Calculated properties

Q: What does r2SCAN give for the Al_Ru substitution at the CSL Σ7 (321)[-111] symmetric tilt boundary in RuAl (CsCl structure) (substituting for Ru 2.1 Å from the boundary plane, one antisite atom per 1.00 nm²) (remark: not checked against measurements)?
A: The segregation energy from a substitutional site in bulk RuAl (negative if bound) is -0.49 eV.